* trigonal F6Li2Mn (space group No. 164): r2SCAN+U m_e* (DOS) 19 mₑ, effective density of states at the conduction band edge at 300 K 2.1e+21 cm⁻³, CB1–CB2 separation within the CBM spin channel 0.00 eV, separation between E_c↑ and E_c↓ 0.75 eV, m_h* 6.6 mₑ, density of states effective mass of holes 4.4 mₑ
* cubic Ag3La3Sb4 (space group No. 220): r2SCAN+rVV10 m_e* (DOS) 0.50 mₑ, effective density of states at the conduction band edge at 300 K 9e+18 cm⁻³, energy separation between the two lowest conduction bands 0.00 eV, m_h* 1.0 mₑ, density of states effective mass of holes 5.0 mₑ, N_V (300 K) 2.8e+20 cm⁻³